DFT results

At the r²SCAN level, Cu3PtZn (space group C2/c) shows a mean distance from Cu to its 12 nearest neighbours of 2.617 Å.

According to r²SCAN, CoPt3Cu3Ni (space group C2) has a mean distance from Cu to its 12 nearest neighbours of 2.647 Å.

At the GGA-PBEsol level, Mn2Co3CuNi2 (space group Fmmm) shows a mean distance from Cu to its 12 nearest neighbours of 2.467 Å.

According to r²SCAN, LiCu3AgZn4 (space group Imm2) has a mean distance from Cu to its 12 nearest neighbours of 2.645 Å.

At the r²SCAN level, Cu5PdAu6In4 (space group Fmmm) shows a mean distance from Cu to its 12 nearest neighbours of 2.845 Å.

According to r²SCAN, NiAg2Cu3Ir (space group Cm) has a mean distance from Cu to its 12 nearest neighbours of 2.663 Å and a mean distance from Ir to its 12 nearest neighbours of 2.688 Å.

According to r²SCAN, LiCu2Ag2Zn4 (space group Immm) has a mean distance from Cu to its 12 nearest neighbours of 2.715 Å.

According to r²SCAN, TiPtCu2 (space group P21/m) has a mean distance from Cu to its 12 nearest neighbours of 2.676 Å.

According to r²SCAN, Ti2Ta2Pt4Al3Cu5 (space group Fmm2) has a mean distance from Cu to its 12 nearest neighbours of 2.735 Å.

According to GGA-PBEsol, Co3Cu5 (space group P2/m) has a mean distance from Cu to its 12 nearest neighbours of 2.499 Å.

According to r²SCAN, Cu3Ni3Sb2 (space group Fmmm) has a mean distance from Cu to its 12 nearest neighbours of 2.666 Å.

According to GGA-PBEsol, VPd6Cu2 (space group C2/m) has a mean distance from Cu to its 12 nearest neighbours of 2.676 Å.

At the r²SCAN level, VCu7Ru (space group Imm2) shows a mean distance from Cu to its 12 nearest neighbours of 2.576 Å.

At the r²SCAN level, NiAg2CuIr3 (space group Cm) shows a mean distance from Cu to its 12 nearest neighbours of 2.718 Å and a mean distance from Ir to its 12 nearest neighbours of 2.712 Å.